Task: estimate the HSE06 hybrid DFT result for CaNi2O4 (calcium nickel oxide) [Fddd] (remark: the magnetic order is undecided).
Answer: max. atomic moment 0.89 μ_B, magnetic polarization J 0.31 T and energetic preference for ferromagnetism over the lowest-lying alternative ordering 0.0 meV per magnetic atom